Simulation summary

When AlCrGeSe₅ in P2₁/c is calculated with r²SCAN+rVV10, the density is 4.13 g/cm³, the energy above competing phases is 37 meV/atom and the cohesive energy is 3.79 eV/atom. When Ni2CoTe2 in R-3m is calculated with DFT-r2SCAN, the density is 8.14 g/cm³, the energy above competing phases is 85 meV/atom, the cohesive energy is 3.79 eV/atom and the states at Fermi level is 0.48 per eV per atom. When Co₆Pd₃Se₈ in R3̄m is calculated with DFT-r2SCAN, the density is 6.81 g/cm³, the energy above competing phases is 88 meV/atom, the cohesive energy is 3.81 eV/atom and the states at Fermi level is 0.54 per eV per atom. We ran DFT-r2SCAN on Ag₃AlGe₂ in P2₁/m and found that its density is 7.21 g/cm³, its energy above competing phases is 63 meV/atom, its cohesive energy is 3.31 eV/atom and its states at Fermi level is 0.19 per eV per atom. When Co₂Pd₃Ge₃ in P6₃/mcm is calculated with DFT-r2SCAN, the density is 9.89 g/cm³, the energy above competing phases is 90 meV/atom, the cohesive energy is 4.42 eV/atom and the states at Fermi level is 0.30 per eV per atom. When LiTlCd₃Zn₇Co₂S₁₃ in Cm is calculated with DFT-r2SCAN, the density is 4.56 g/cm³ and the cohesive energy is 3.23 eV/atom. We ran r²SCAN+rVV10 on MgSc₂Te₄ in C2/m and found that its density is 5.16 g/cm³ and its cohesive energy is 4.22 eV/atom. We ran r²SCAN+rVV10 on Ag₅PO₄ in P1̄ and found that its density is 7.45 g/cm³, its energy above competing phases is 16 meV/atom, its cohesive energy is 4.06 eV/atom and its states at Fermi level is 0.07 per eV per atom. When Y2Sc2ZrP3 in P21/m is calculated with r²SCAN+rVV10, the density is 4.49 g/cm³, the energy above competing phases is 108 meV/atom, the cohesive energy is 5.51 eV/atom and the states at Fermi level is 0.60 per eV per atom. When GaHfF₇ in P1̄ is calculated with r²SCAN+rVV10, the density is 5.96 g/cm³, the energy above competing phases is 16 meV/atom and the cohesive energy is 5.35 eV/atom. When Y₅B in Pmc2₁ is calculated with DFT-r2SCAN, the density is 4.38 g/cm³, the energy above competing phases is 31 meV/atom, the cohesive energy is 4.59 eV/atom and the states at Fermi level is 0.77 per eV per atom. We ran r²SCAN+rVV10 on AgPtSe₂ in C2/m and found that its density is 9.44 g/cm³, its energy above competing phases is 119 meV/atom, its cohesive energy is 3.89 eV/atom and its states at Fermi level is 0.17 per eV per atom. We ran r²SCAN+U on vanadium monoxide (VO) in Cmcm and found that its density is 5.57 g/cm³ and its energy above competing phases is 34 meV/atom. Measurements on VO (rock-salt, Fm-3m) find a density of 5.758 g/cm³ (287 K). When NdCuO₃ in Pnma is calculated with r²SCAN+U, the density is 6.92 g/cm³ and the energy above competing phases is 50 meV/atom. We ran DFT-r2SCAN on MgNb₂N₄ in R3̄m and found that its density is 6.04 g/cm³, its energy above competing phases is 219 meV/atom, its cohesive energy is 5.79 eV/atom and its states at Fermi level is 0.14 per eV per atom. When Pd₂MnIn in Fm3̄m is calculated with DFT-r2SCAN, the density is 9.80 g/cm³, the energy above competing phases is -4 meV/atom, the cohesive energy is 4.02 eV/atom and the states at Fermi level is 0.41 per eV per atom. We ran DFT-r2SCAN on Mn2Co3Ga in Cmmm and found that its density is 8.36 g/cm³, its energy above competing phases is 45 meV/atom, its cohesive energy is 4.08 eV/atom and its states at Fermi level is 0.43 per eV per atom. When NiSi₉ in P3̄m1 is calculated with DFT-r2SCAN, the density is 2.92 g/cm³, the energy above competing phases is 80 meV/atom, the cohesive energy is 4.69 eV/atom and the states at Fermi level is 0.19 per eV per atom. We ran DFT-r2SCAN on ZrCo₃Ge₃ in Cmcm and found that its density is 8.32 g/cm³, its energy above competing phases is 96 meV/atom, its cohesive energy is 4.77 eV/atom and its states at Fermi level is 0.52 per eV per atom. When Cu2CoScO5 in C2/m is calculated with r²SCAN+U, the density is 5.19 g/cm³, the energy above competing phases is 98 meV/atom and the states at Fermi level is 0.29 per eV per atom. When Li₈GeO₃N₂ in C2 is calculated with DFT-r2SCAN, the density is 2.70 g/cm³ and the cohesive energy is 3.86 eV/atom. When ZrSnSe₃ in Pnma is calculated with DFT-r2SCAN, the density is 5.23 g/cm³, the energy above competing phases is -8 meV/atom and the cohesive energy is 4.44 eV/atom. We ran DFT-r2SCAN on Mg₂NbN₃ in P2₁/c and found that its density is 4.83 g/cm³, its energy above competing phases is 11 meV/atom and its cohesive energy is 5.27 eV/atom. We ran DFT-r2SCAN on CaSiAs₂S₆ in C2 and found that its density is 2.53 g/cm³, its energy above competing phases is 15 meV/atom and its cohesive energy is 3.82 eV/atom.